Simulation summary

MgO, nitrogen-lithium pair (N$_{\mathrm{O}}$–Li$_{\mathrm{Mg}}$), charge +3, spin 1/2, about Cs symmetry, nucleus: Mg with 6 O at 2.03 to 2.38 Å, 3.3 Å from the atom with the most spin, mean of 2 alike | HSE (remark: the isotropic part lacks core polarization) | ²⁵Mg isotropic hyperfine coupling constant -0.41 MHz | anisotropic ²⁵Mg hyperfine coupling constant b (A∥ = a + 2b) -0.21 MHz